Computed values

Formula	Symmetry	Case	Method	Frequency at 50% cumulative lattice thermal conductivity for 100 nm grains [cm-1]	Frequency at 90% cumulative lattice thermal conductivity for 100 nm grains [cm-1]
Mg2BN2Br	C2/c	at 600 K	r²SCAN	110	387
ZrNCl	R-3m, No. 166	absolute temperature 300 K	r²SCAN+rVV10	110	227
Cu2Ga2Se3S	C2, No. 5	absolute temperature 300 K	r²SCAN	50	96
Sr3V(BO3)3	R-3, No. 148	absolute temperature 300 K	r²SCAN+U	61	193
Ba2Ta15O32	R-3, No. 148	absolute temperature 600 K	r²SCAN	48	182
ScCr2VO6	R3	at 300 K	r²SCAN+U	136	283
InGaAlSb3	Imm2, No. 44	absolute temperature 600 K	r²SCAN+rVV10	49	106
YAgCr2O8	I-4m2	at 300 K	r²SCAN	58	165